According to PET-OMAD-S (machine-learned potential), Ti2RuZn (P4/mmm) (-1% uniaxial strain along [001]) has a volume per atom of 14.5 Å^3/atom. According to GFN1-xTB (tight binding), CuPt-ordered In₀.₅Al₀.₅P (R3m) (at 2 GPa) has a volume per atom of 23.1 Å^3/atom. At the r2SCAN+D3(BJ)-ATM level, trigonal MgZn₅O₆ (P3̄m1) (at 3 GPa) shows an ε(0) of 18.7. According to GGA-PBEsol, AcAgOS (P4/nmm) has an effective mass of electrons of 0.22 m_0.